a freestanding ZrO₂ membrane with (001) faces and 6 cation layers, derived from the polar oIII polymorph (Pca2_1) (polar axis c, with 2 NH3 taken up on each face per 27 Å² cell, faces named by its polarization as cut) was studied in r2SCAN+rVV10 (remark: not checked against measurements; the film left that phase as it relaxed, and what it became depends on the search), where its change from the bulk in the spacing between cation layers 1 and 2 (counted from the polarization's positive face) equals -10.1 %, its change from the bulk in the spacing between cation layers 2 and 3 (counted from the polarization's positive face) equals 12.0 %, its change from the bulk in the spacing between cation layers 3 and 4 (counted from the polarization's positive face) equals -8.9 %, its change from the bulk in the spacing between cation layers 4 and 5 (counted from the polarization's positive face) equals 11.8 % and its change from the bulk in the spacing between cation layers 5 and 6 (counted from the polarization's positive face) equals -8.7 %.

Within r2SCAN+rVV10, a freestanding (100)-oriented monoclinic Hf₀.₅Zr₀.₅O₂ (P21/c) thin film with a thickness of 6 cation layers (Hf and Zr in alternate planes, with 2 × (O replaced by NH) on each face per 27 Å² cell) (remark: not checked against measurements) is found to have a change from the bulk in the spacing between cation layers 1 and 2 (counted from the surface, mean of both faces) of -5.7 %, a change from the bulk in the spacing between cation layers 2 and 3 (counted from the surface, mean of both faces) of -0.3 % and a change from the bulk in the spacing between cation layers 3 and 4 (counted from the surface, mean of both faces) of -0.2 %.

a freestanding polar orthorhombic (Pmn2_1) HfO₂ (110) slab with 5 cation layers (indexed on a 3.4 × 5.1 × 3.8 Å cell, at +3% biaxial strain, bare) was studied in r2SCAN+rVV10 (remark: this method missed its lab check), where its change from the bulk in the spacing between cation layers 1 and 2 (counted from the surface, mean of both faces) equals -0.7 % and its change from the bulk in the spacing between cation layers 2 and 3 (counted from the surface, mean of both faces) equals 0.2 %.

Within r2SCAN+rVV10, a free-standing (100) film of 8 cation layers cut from anatase (I41/amd) TiO2 (2×1 cell, with 2 NH3 taken up on each face per 72 Å² cell) (remark: not checked against measurements) is found to have a change from the bulk in the spacing between cation layers 1 and 2 (counted from the surface, mean of both faces) of -7.2 %, a change from the bulk in the spacing between cation layers 2 and 3 (counted from the surface, mean of both faces) of 6.8 %, a change from the bulk in the spacing between cation layers 3 and 4 (counted from the surface, mean of both faces) of -4.3 % and a change from the bulk in the spacing between cation layers 4 and 5 (counted from the surface, mean of both faces) of 4.3 %.